DFT results

[r2SCAN] La2Ni15Ag2 in R-3m: shortest Ni–Ni bond length = 2.41 angstrom, shortest Ag–Ag bond length = 2.54 angstrom, nearest-neighbour bond length d(La–Ag) = 2.98 angstrom
[r2SCAN] Pt6Ni3La2Ca in R-3m: nearest-neighbour bond length d(Ni–Pt) = 2.54 angstrom, nearest-neighbour bond length d(La–Pt) = 3.09 angstrom, nearest-neighbour bond length d(Ca–Ni) = 3.14 angstrom
[r2SCAN] SnHf4SiC2 in P-6m2: nearest-neighbour bond length d(Hf–C) = 2.27 angstrom, nearest-neighbour bond length d(Hf–Si) = 2.80 angstrom, nearest-neighbour bond length d(Hf–Sn) = 3.06 angstrom
[r2SCAN+rVV10] AlBa5I5 in C2/m: nearest-neighbour bond length d(Ba–Al) = 3.31 angstrom, nearest-neighbour bond length d(Ba–I) = 3.50 angstrom
[r2SCAN] AlZn6Ag5 in C2/m: shortest Ag–Ag bond length = 2.75 angstrom, nearest-neighbour bond length d(Ag–Zn) = 2.76 angstrom, nearest-neighbour bond length d(Zn–Al) = 2.76 angstrom
[r2SCAN] Fe3Co4Ge in P4/mmm: nearest-neighbour bond length d(Fe–Co) = 2.45 angstrom, nearest-neighbour bond length d(Co–Ge) = 2.48 angstrom
[r2SCAN] HfSnSi2O7 in C2: nearest-neighbour bond length d(Si–O) = 1.63 angstrom, nearest-neighbour bond length d(Hf–O) = 2.04 angstrom, nearest-neighbour bond length d(Sn–O) = 2.24 angstrom
[r2SCAN] Mg2Zn7 in R-3m: shortest Zn–Zn bond length = 2.54 angstrom, nearest-neighbour bond length d(Mg–Zn) = 2.94 angstrom
[r2SCAN] La2Pd6Au in P-3m1: nearest-neighbour bond length d(Pd–Au) = 2.68 angstrom, nearest-neighbour bond length d(La–Pd) = 2.99 angstrom
[r2SCAN+rVV10] Re2Tl3OCl10 in I4/mmm: nearest-neighbour bond length d(Re–O) = 1.84 angstrom, nearest-neighbour bond length d(Re–Cl) = 2.35 angstrom, nearest-neighbour bond length d(Tl–Cl) = 3.23 angstrom
[r2SCAN] ScMoFe in Imma: shortest Mo–Mo bond length = 2.56 angstrom, nearest-neighbour bond length d(Mo–Fe) = 2.60 angstrom, nearest-neighbour bond length d(Sc–Fe) = 3.02 angstrom
[r2SCAN] Bi2Au9Ca in R-3m: shortest Au–Au bond length = 2.79 angstrom, nearest-neighbour bond length d(Ca–Au) = 3.24 angstrom, nearest-neighbour bond length d(Au–Bi) = 3.28 angstrom
[r2SCAN] Ti2GaKO6 in C2/c: nearest-neighbour bond length d(Ti–O) = 1.79 angstrom, nearest-neighbour bond length d(Ga–O) = 1.82 angstrom, nearest-neighbour bond length d(K–O) = 2.70 angstrom
[r2SCAN] SnCuYSe2S in Cmcm: nearest-neighbour bond length d(Cu–S) = 2.38 angstrom, nearest-neighbour bond length d(Cu–Se) = 2.45 angstrom, nearest-neighbour bond length d(Y–S) = 2.75 angstrom, nearest-neighbour bond length d(Sn–S) = 3.04 angstrom
[r2SCAN] RhZn2F8 in C2/m: nearest-neighbour bond length d(Rh–F) = 1.91 angstrom, nearest-neighbour bond length d(Zn–F) = 1.92 angstrom
[r2SCAN] AuTiZrN in Cmcm: nearest-neighbour bond length d(Ti–N) = 2.08 angstrom, nearest-neighbour bond length d(Zr–N) = 2.24 angstrom, shortest Au–Au bond length = 2.75 angstrom
[r2SCAN+U+rVV10] CuCsCl2F in I4/mmm: nearest-neighbour bond length d(Cu–F) = 1.82 angstrom, nearest-neighbour bond length d(Cu–Cl) = 2.27 angstrom, nearest-neighbour bond length d(Cs–Cl) = 3.47 angstrom
[r2SCAN+U] VSn2Ba3O9 in C2/m: nearest-neighbour bond length d(V–O) = 1.89 angstrom, nearest-neighbour bond length d(Sn–O) = 2.04 angstrom, nearest-neighbour bond length d(Ba–O) = 2.83 angstrom
[r2SCAN] ZnV8 in I4/mmm: shortest V–V bond length = 2.53 angstrom, nearest-neighbour bond length d(V–Zn) = 2.63 angstrom
[r2SCAN] CaLa3Rh8 in R3m: shortest Rh–Rh bond length = 2.68 angstrom, nearest-neighbour bond length d(La–Rh) = 3.10 angstrom, nearest-neighbour bond length d(Ca–Rh) = 3.14 angstrom
[r2SCAN] Pt12PdHf3 in P4/mmm: nearest-neighbour bond length d(Hf–Pt) = 2.76 angstrom, nearest-neighbour bond length d(Pd–Pt) = 2.82 angstrom, shortest Pt–Pt bond length = 2.82 angstrom
[r2SCAN] AlCu7Se8 in C2: nearest-neighbour bond length d(Cu–Se) = 2.35 angstrom, nearest-neighbour bond length d(Al–Se) = 2.40 angstrom
[r2SCAN] BiPt8La3 in R3m: shortest Pt–Pt bond length = 2.72 angstrom, nearest-neighbour bond length d(Pt–Bi) = 2.95 angstrom, nearest-neighbour bond length d(La–Pt) = 3.09 angstrom
[r2SCAN] K3Sr(BO3)2 in P-3m1: nearest-neighbour bond length d(B–O) = 1.37 angstrom, nearest-neighbour bond length d(Sr–O) = 2.48 angstrom, nearest-neighbour bond length d(K–O) = 2.70 angstrom